DFT results

[PBE+D3(BJ)] zinc metastannate [C2/m, no. 12] (remark: doubtful): hole conductivity effective mass (directional harmonic mean) = 2.901 m_0
[r²SCAN] HfTiSi4 [F222, no. 22]: density of electronic states g(E) within roughly 0.4 eV on either side of the Fermi level = 0.312 states/eV per atom
[GGA-PBEsol] GeBiScTe4, two-dimensional structure (remark: doubtful): valence band maximum below the vacuum level = 5.7 eV
[AM05] Ge3Si5 [Cm, no. 8]: hole conductivity effective mass (directional harmonic mean) = 0.160 m_0